Relaxed structures from a DFT study of As on Ga's site at the As core of the perfect 60° dislocation in GaAs (F-43m)

They can include metastable forms and reference structures, such as a clean host or a free molecule. Learned potentials proposed many of the starting structures, and made any amorphous part.

The defect in the dipole's cell (As289Ga287), relaxed in r2SCAN:
576
Lattice="18.9511 -19.7375 -0.8986 22.6495 19.7375 0.508 0 0 16.0337" pbc="T T T"
As 24.824 -0.435 -0.224
As 23.012 -3.708 0.015
Ga 18.336 -2.879 0
Ga 25.319 -2.871 0.018
Ga 23.177 -6.171 0.143
As 16.098 -3.749 0.082
As 20.654 -16.863 0.214
Ga 23.036 -16.03 0.217
As 23.194 -13.56 0.241
As 25.605 -10.268 0.234
Ga 20.927 -9.453 0.223
As 20.871 -6.992 0.162
As 27.956 -6.916 0.209
Ga 16.265 -6.19 0.218
As 30.336 -3.433 0.192
Ga 16.128 -16.035 0.268
As 16.277 -13.58 0.323
Ga 25.555 -12.759 0.258
Ga 18.582 -12.742 0.266
As 18.623 -10.286 0.263
Ga 27.952 -9.435 0.274
Ga 30.298 -5.989 0.275
Ga 14.066 -9.476 0.38
As 14.007 -7.052 0.384
Ga 11.672 -3.038 0.39
As 11.149 -0.676 0.404
As 11.784 -10.292 0.496
Ga 32.877 -2.737 0.495
Ga 9.48 -6.477 0.574
As 7.148 -7.085 0.712
As 9.53 -4.107 0.668
As 40.434 -0.437 0.666
As 33.507 -0.317 0.737
Ga 35.919 0.447 0.693
As 36.465 2.87 0.835
Ga 5.164 -2.89 0.913
Ga 32.141 3.966 1.006
Ga 34.447 7.04 0.954
As 5.757 -0.472 1.115
Ga 1.209 0.438 1.053
As 29.906 3.105 1.142
As 32.133 6.354 1.056
Ga 8.198 0.343 1.157
As 8.836 2.766 1.155
Ga 27.559 7.056 1.235
Ga 29.806 10.25 1.151
Ga 11.366 3.471 1.276
As 11.318 6.017 1.255
Ga 13.655 6.931 1.332
As 13.657 9.452 1.278
As 27.512 9.472 1.252
Ga 22.965 10.273 1.349
Ga 25.316 13.575 1.334
Ga 25.444 3.734 1.412
As 18.404 6.153 1.411
As 25.309 6.176 1.352
Ga 20.709 6.979 1.404
As 20.662 9.44 1.376
Ga 16.001 10.276 1.351
As 23.014 12.73 1.377
As 16.061 12.764 1.356
Ga 18.421 13.559 1.397
As 25.492 16.027 1.423
As 16.257 2.839 1.471
As 23.209 2.854 1.507
Ga 18.558 3.688 1.496
As 18.62 16.023 1.459
Ga 20.995 16.864 1.466
As 14.462 -0.532 1.557
Ga 16.69 0.391 1.677
Ga 23.621 0.417 1.737
As 21.366 -0.443 1.756
As 28.275 -0.358 1.777
As 19.516 -3.717 2.027
Ga 21.792 -2.883 1.99
As 26.603 -3.655 2.067
Ga 14.94 -2.921 2.073
Ga 28.948 -2.77 2.125
Ga 30.273 0.9 2.068
Ga 19.544 -16.025 2.225
Ga 22.044 -12.735 2.245
As 22.093 -10.269 2.23
Ga 24.422 -9.449 2.228
As 17.418 -7.014 2.221
As 24.386 -6.974 2.164
Ga 19.697 -6.172 2.158
Ga 26.714 -6.135 2.189
As 17.207 -16.883 2.259
As 19.713 -13.565 2.263
Ga 15.184 -12.729 2.342
As 29.118 -10.308 2.298
Ga 17.484 -9.46 2.272
As 31.475 -6.881 2.31
As 15.199 -10.294 2.367
Ga 12.863 -6.25 2.405
As 12.751 -3.832 2.393
Ga 10.64 -9.538 2.531
Ga 33.852 -6.119 2.456
As 34.014 -3.634 2.507
As 10.616 -7.14 2.575
As 8.294 -2.938 2.577
Ga 36.452 -2.86 2.57
As 36.975 -0.43 2.686
Ga 39.36 0.421 2.679
Ga 32.576 0.73 2.785
As 6.017 -3.948 2.898
Ga 35.467 3.79 2.86
As 35.542 6.212 2.938
As 33.176 3.085 2.979
As 2.282 -0.42 3.052
Ga 4.666 0.428 3.088
As 5.218 2.861 3.117
Ga 30.996 7.107 3.084
As 30.963 9.508 3.138
As 9.254 -0.552 3.219
Ga 7.665 3.638 3.155
Ga 28.763 3.897 3.164
As 7.761 6.128 3.17
As 28.718 6.304 3.225
Ga 10.141 6.902 3.24
As 12.686 2.749 3.315
As 24.083 9.423 3.348
Ga 12.487 10.326 3.262
Ga 26.359 10.25 3.272
As 26.36 12.672 3.322
Ga 28.657 13.393 3.259
As 26.599 2.91 3.424
Ga 15.004 3.66 3.432
As 14.887 6.142 3.362
As 21.871 6.145 3.414
Ga 17.212 6.977 3.402
Ga 24.148 6.982 3.362
As 17.18 9.452 3.364
Ga 19.508 10.267 3.382
As 19.568 12.732 3.399
Ga 21.896 13.563 3.394
Ga 24.427 16.887 3.442
Ga 13.245 0.297 3.465
As 19.763 2.852 3.526
Ga 22.035 3.693 3.496
As 22.092 16.021 3.462
As 17.907 -0.446 3.732
Ga 20.164 0.407 3.719
Ga 27.044 0.495 3.729
As 24.824 -0.434 3.785
As 23.013 -3.708 4.025
Ga 18.333 -2.88 4.011
Ga 25.319 -2.87 4.027
As 16.096 -3.754 4.094
As 20.654 -16.862 4.221
Ga 23.036 -16.028 4.222
As 23.194 -13.559 4.249
As 25.606 -10.266 4.244
Ga 20.928 -9.454 4.232
As 20.872 -6.993 4.171
As 27.957 -6.915 4.218
Ga 16.265 -6.194 4.224
Ga 23.178 -6.171 4.152
As 30.336 -3.432 4.2
Ga 16.13 -16.036 4.276
As 16.279 -13.581 4.332
Ga 25.555 -12.756 4.269
Ga 18.584 -12.742 4.274
As 18.624 -10.286 4.272
Ga 27.953 -9.433 4.284
Ga 30.299 -5.988 4.284
Ga 14.069 -9.478 4.385
As 14.007 -7.055 4.385
Ga 11.64 -2.902 4.375
As 11.786 -10.29 4.512
Ga 9.433 -6.293 4.539
Ga 32.877 -2.737 4.505
As 11.29 -0.499 4.532
As 9.41 -3.859 4.557
As 7.154 -7.063 4.733
As 40.434 -0.437 4.674
As 33.507 -0.317 4.746
Ga 35.92 0.446 4.702
As 36.466 2.87 4.844
Ga 5.147 -2.865 4.904
Ga 32.142 3.967 5.015
Ga 34.446 7.041 4.966
As 5.753 -0.448 5.079
Ga 1.208 0.438 5.061
Ga 8.179 0.421 5.112
As 32.133 6.355 5.065
As 8.828 2.823 5.194
As 29.906 3.106 5.151
Ga 27.563 7.069 5.248
Ga 29.819 10.266 5.171
Ga 11.368 3.479 5.287
As 11.321 6.025 5.266
Ga 13.655 6.937 5.342
As 13.658 9.456 5.289
As 27.521 9.488 5.261
Ga 25.319 13.578 5.348
Ga 25.446 3.739 5.423
As 18.405 6.155 5.42
As 25.314 6.183 5.362
Ga 20.71 6.981 5.415
As 20.663 9.442 5.387
Ga 16.002 10.278 5.361
Ga 22.966 10.275 5.361
As 23.016 12.732 5.391
As 16.062 12.765 5.365
Ga 18.422 13.559 5.407
As 25.482 16.034 5.435
As 16.26 2.837 5.48
As 23.211 2.857 5.516
Ga 18.558 3.69 5.506
As 18.62 16.023 5.468
Ga 20.995 16.864 5.477
As 14.503 -0.533 5.583
Ga 16.719 0.391 5.709
Ga 23.622 0.42 5.747
As 21.366 -0.441 5.767
As 28.276 -0.357 5.786
As 19.517 -3.718 6.035
Ga 21.793 -2.881 5.999
As 26.603 -3.655 6.075
Ga 14.906 -2.931 6.071
Ga 28.948 -2.77 6.133
Ga 30.273 0.901 6.078
Ga 19.546 -16.025 6.233
As 22.094 -10.269 6.239
Ga 24.422 -9.449 6.239
As 17.417 -7.014 6.23
As 24.387 -6.974 6.173
Ga 19.696 -6.172 6.167
Ga 26.714 -6.134 6.198
As 17.208 -16.884 6.267
As 19.715 -13.566 6.271
Ga 15.185 -12.728 6.349
Ga 22.045 -12.736 6.254
As 29.118 -10.307 6.309
Ga 17.484 -9.46 6.28
As 31.475 -6.88 6.32
As 15.199 -10.293 6.374
Ga 12.856 -6.254 6.396
As 12.697 -3.844 6.361
Ga 10.62 -9.476 6.51
As 10.576 -7.061 6.536
Ga 33.852 -6.119 6.465
As 34.015 -3.634 6.516
Ga 36.452 -2.861 6.58
Ga 8.431 -3.035 6.719
As 36.977 -0.432 6.695
Ga 39.361 0.42 6.688
Ga 6.065 -6.21 6.76
Ga 32.577 0.73 6.794
As 6.151 -3.777 6.871
Ga 35.468 3.789 6.869
As 35.543 6.212 6.947
As 33.177 3.085 6.987
As 9.059 -0.693 7.123
As 2.285 -0.42 7.056
Ga 4.674 0.427 7.079
As 5.217 2.863 7.123
Ga 31 7.11 7.094
Ga 7.652 3.667 7.181
Ga 28.764 3.901 7.173
As 7.757 6.148 7.192
As 28.72 6.308 7.234
As 30.964 9.511 7.153
As 12.67 2.714 7.322
Ga 10.142 6.904 7.252
Ga 12.487 10.327 7.272
Ga 26.392 10.3 7.282
As 26.419 12.737 7.333
Ga 13.138 0.242 7.425
As 26.6 2.912 7.433
Ga 14.992 3.638 7.439
As 14.879 6.126 7.369
As 21.883 6.159 7.423
Ga 17.205 6.968 7.411
Ga 24.161 7.004 7.37
As 17.176 9.445 7.374
As 24.111 9.453 7.356
Ga 19.504 10.263 7.392
As 19.565 12.728 7.409
Ga 21.892 13.562 7.405
As 19.769 2.858 7.535
Ga 22.041 3.703 7.505
As 22.087 16.02 7.475
Ga 24.419 16.887 7.455
Ga 20.174 0.412 7.737
Ga 27.045 0.497 7.738
As 17.919 -0.443 7.755
As 24.825 -0.433 7.795
As 23.014 -3.707 8.032
Ga 18.322 -2.883 8.01
Ga 25.32 -2.869 8.036
As 16.079 -3.756 8.091
As 20.652 -16.862 8.231
Ga 23.033 -16.031 8.231
Ga 20.929 -9.455 8.241
As 20.872 -6.993 8.179
As 27.956 -6.915 8.228
Ga 16.258 -6.194 8.23
Ga 23.178 -6.17 8.16
As 30.336 -3.432 8.209
Ga 16.132 -16.036 8.284
As 16.281 -13.582 8.338
As 23.194 -13.561 8.26
Ga 18.585 -12.743 8.282
Ga 25.552 -12.749 8.288
As 18.625 -10.287 8.28
As 25.604 -10.261 8.259
Ga 27.952 -9.434 8.295
Ga 30.298 -5.988 8.293
Ga 14.064 -9.474 8.388
As 13.998 -7.052 8.385
Ga 11.64 -3.015 8.412
As 11.147 -0.637 8.429
As 11.771 -10.261 8.493
Ga 32.877 -2.737 8.513
Ga 9.465 -6.353 8.601
As 7.158 -7.05 8.735
As 9.454 -3.968 8.681
As 40.436 -0.437 8.683
Ga 35.922 0.444 8.711
As 33.509 -0.318 8.754
Ga 5.168 -2.854 8.907
As 36.469 2.867 8.85
Ga 32.144 3.968 9.023
Ga 34.44 7.063 8.96
As 5.714 -0.439 9.102
Ga 8.135 0.342 9.112
Ga 1.212 0.439 9.067
As 32.134 6.357 9.074
As 8.823 2.754 9.174
As 29.907 3.109 9.159
Ga 29.81 10.279 9.176
Ga 11.36 3.453 9.292
As 11.316 6.006 9.274
Ga 13.651 6.925 9.349
Ga 27.563 7.072 9.255
As 13.655 9.448 9.296
As 27.52 9.492 9.271
Ga 25.446 3.742 9.431
As 18.404 6.152 9.428
As 25.314 6.186 9.37
Ga 20.71 6.982 9.422
As 20.667 9.443 9.394
Ga 15.999 10.273 9.369
Ga 22.971 10.279 9.368
As 23.024 12.736 9.397
As 16.06 12.761 9.374
Ga 18.42 13.558 9.416
Ga 25.328 13.587 9.356
As 25.501 16.039 9.438
As 16.253 2.835 9.487
As 23.212 2.859 9.525
Ga 18.555 3.686 9.513
As 18.618 16.022 9.479
Ga 20.992 16.864 9.489
As 14.445 -0.543 9.567
Ga 16.673 0.386 9.699
As 21.371 -0.44 9.78
As 28.276 -0.356 9.795
Ga 23.625 0.421 9.758
As 19.513 -3.718 10.036
Ga 21.79 -2.882 10.004
As 26.603 -3.654 10.084
Ga 14.925 -2.926 10.084
Ga 28.948 -2.769 10.142
Ga 30.274 0.903 10.085
Ga 19.545 -16.026 10.245
As 22.093 -10.271 10.249
Ga 24.419 -9.444 10.25
As 17.415 -7.014 10.234
As 24.385 -6.97 10.183
Ga 19.694 -6.172 10.173
Ga 26.713 -6.133 10.207
As 17.207 -16.882 10.277
As 19.713 -13.566 10.282
Ga 22.043 -12.739 10.265
As 29.116 -10.316 10.316
Ga 17.483 -9.46 10.286
As 31.473 -6.885 10.327
Ga 15.184 -12.729 10.354
As 15.198 -10.294 10.376
Ga 12.866 -6.264 10.413
As 12.741 -3.853 10.396
Ga 10.635 -9.514 10.533
Ga 33.85 -6.121 10.473
As 34.012 -3.636 10.524
As 10.605 -7.114 10.58
Ga 36.449 -2.861 10.589
As 36.978 -0.431 10.704
Ga 39.364 0.421 10.697
Ga 6.07 -6.21 10.766
Ga 8.462 -3.091 10.765
Ga 32.577 0.729 10.8
As 6.161 -3.779 10.88
Ga 35.468 3.793 10.868
As 35.541 6.217 10.938
As 33.179 3.083 10.994
As 9.051 -0.728 11.13
As 2.278 -0.419 11.07
Ga 4.656 0.433 11.108
As 5.21 2.86 11.136
Ga 30.997 7.114 11.1
Ga 7.658 3.618 11.176
Ga 28.763 3.901 11.18
As 7.761 6.113 11.192
As 28.719 6.308 11.241
As 30.963 9.515 11.155
As 12.668 2.704 11.334
Ga 10.139 6.891 11.259
Ga 12.485 10.321 11.279
Ga 26.391 10.302 11.292
As 26.422 12.738 11.342
As 26.6 2.913 11.44
Ga 14.987 3.636 11.447
As 14.877 6.123 11.377
As 21.882 6.159 11.431
Ga 17.205 6.966 11.418
Ga 24.16 7.005 11.378
As 17.177 9.444 11.381
As 24.11 9.454 11.364
Ga 19.506 10.263 11.398
As 19.568 12.729 11.416
Ga 21.898 13.563 11.412
Ga 13.149 0.232 11.454
As 19.766 2.858 11.543
Ga 22.039 3.703 11.513
As 22.098 16.021 11.48
Ga 24.437 16.886 11.463
As 17.899 -0.446 11.748
Ga 20.159 0.411 11.738
Ga 27.047 0.497 11.747
As 24.827 -0.433 11.804
As 23.011 -3.706 12.04
Ga 18.335 -2.881 12.021
Ga 25.318 -2.87 12.043
As 16.1 -3.756 12.1
As 20.653 -16.864 12.242
Ga 23.035 -16.037 12.25
Ga 20.925 -9.453 12.248
As 20.869 -6.992 12.187
As 27.955 -6.917 12.235
Ga 16.266 -6.196 12.239
Ga 23.175 -6.168 12.169
As 30.336 -3.433 12.217
Ga 16.128 -16.033 12.293
As 16.276 -13.578 12.348
As 23.194 -13.566 12.27
Ga 25.554 -12.761 12.286
Ga 18.581 -12.741 12.291
As 18.62 -10.284 12.288
As 25.605 -10.27 12.261
Ga 27.951 -9.436 12.3
Ga 30.297 -5.989 12.3
Ga 14.071 -9.485 12.397
As 14.011 -7.064 12.396
Ga 11.646 -3.021 12.426
As 11.143 -0.647 12.427
As 11.79 -10.302 12.503
Ga 32.876 -2.737 12.521
Ga 9.468 -6.374 12.617
As 7.157 -7.057 12.744
As 9.469 -3.991 12.736
As 40.437 -0.439 12.694
Ga 35.919 0.45 12.717
As 33.508 -0.317 12.762
Ga 5.178 -2.864 12.919
As 36.464 2.875 12.857
Ga 32.142 3.964 13.028
Ga 34.449 7.033 12.968
As 5.717 -0.449 13.115
Ga 8.146 0.312 13.132
Ga 1.214 0.436 13.086
As 32.134 6.352 13.078
As 8.826 2.733 13.185
As 29.907 3.102 13.164
Ga 29.812 10.273 13.183
Ga 11.357 3.447 13.301
As 11.315 6.001 13.283
Ga 27.562 7.069 13.263
As 13.654 9.446 13.304
As 27.52 9.489 13.279
Ga 25.446 3.74 13.438
As 18.404 6.152 13.436
As 25.313 6.184 13.378
Ga 13.65 6.923 13.357
Ga 20.709 6.981 13.43
As 20.666 9.442 13.402
Ga 15.998 10.272 13.376
Ga 22.97 10.278 13.376
As 23.023 12.735 13.405
As 16.059 12.76 13.381
Ga 18.419 13.557 13.422
Ga 25.328 13.584 13.364
As 16.253 2.834 13.495
As 23.211 2.859 13.532
Ga 18.554 3.686 13.522
As 18.619 16.021 13.484
As 25.508 16.034 13.45
Ga 20.995 16.863 13.493
As 14.446 -0.543 13.585
Ga 16.675 0.386 13.704
As 21.366 -0.44 13.781
As 28.276 -0.359 13.803
Ga 23.621 0.421 13.763
As 19.517 -3.716 14.049
Ga 21.792 -2.881 14.015
As 26.602 -3.656 14.091
Ga 14.94 -2.93 14.086
Ga 28.947 -2.771 14.15
Ga 30.274 0.898 14.093
As 17.416 -7.012 14.248
As 24.385 -6.974 14.188
Ga 19.695 -6.171 14.183
Ga 26.713 -6.135 14.214
As 17.205 -16.882 14.284
Ga 19.543 -16.024 14.252
As 19.712 -13.565 14.288
Ga 22.042 -12.736 14.271
As 22.092 -10.269 14.255
As 29.117 -10.312 14.323
Ga 17.482 -9.459 14.298
Ga 24.421 -9.45 14.253
As 31.474 -6.883 14.335
Ga 15.182 -12.727 14.367
As 15.196 -10.292 14.394
Ga 12.873 -6.278 14.42
As 12.762 -3.868 14.395
Ga 10.645 -9.556 14.531
Ga 33.852 -6.12 14.48
As 34.014 -3.635 14.532
As 10.623 -7.164 14.57
Ga 36.451 -2.859 14.595
As 36.975 -0.428 14.711
Ga 39.36 0.422 14.704
Ga 6.066 -6.218 14.773
Ga 8.469 -3.12 14.803
Ga 32.577 0.73 14.81
As 6.162 -3.789 14.903
Ga 35.467 3.791 14.884
As 33.176 3.085 15.003
As 35.541 6.213 14.959
As 2.29 -0.426 15.084
Ga 4.682 0.41 15.139
Ga 30.996 7.101 15.105
As 9.041 -0.75 15.177
As 5.219 2.848 15.151
Ga 7.661 3.626 15.179
Ga 28.763 3.893 15.186
As 7.761 6.12 15.194
As 28.718 6.298 15.247
As 30.964 9.5 15.159
As 12.667 2.704 15.346
Ga 10.139 6.897 15.264
Ga 12.486 10.323 15.287
Ga 26.389 10.295 15.3
As 26.598 2.908 15.448
As 14.877 6.122 15.385
As 21.881 6.157 15.439
Ga 17.204 6.965 15.426
Ga 24.159 7.001 15.386
As 17.175 9.443 15.389
As 24.108 9.45 15.372
Ga 19.503 10.261 15.406
As 19.564 12.727 15.423
As 26.419 12.731 15.35
Ga 21.891 13.56 15.417
Ga 13.146 0.234 15.471
Ga 14.989 3.634 15.457
Ga 22.04 3.702 15.521
As 22.093 16.018 15.486
Ga 24.43 16.882 15.468
As 19.767 2.858 15.551
Ga 20.163 0.412 15.744
As 17.906 -0.444 15.753
Ga 27.044 0.494 15.754
